At the r²SCAN level, the (2 0 1) surface plane of strontium scandium aluminum oxide Sr6Sc2Al4O15 in C2 (a half-occupied layer of SrO termination above SrAlO, from the bulk band edges) shows an EA of 0.30 eV.